Within r²SCAN+rVV10, a surface Rh atom (bonded to H and 9 Rh, and to Si of the adsorbate; 0.1 Å above the adsorbate-free surface's top heavy atom) beside reacted SiHCl3 (split into Cl2Si (on Rh), H (on Rh) and Cl (on Rh)) on pristine Rh(111) (coverage 1.01 per nm²) (remark: other products may be lower) is found to have a bond length Rh-H of 1.77 Å, a shortest bond length Rh-Rh of 2.66 Å, a longest bond length Rh-Rh of 2.74 Å and a bond length Rh-Si (to the adsorbate) of 2.26 Å.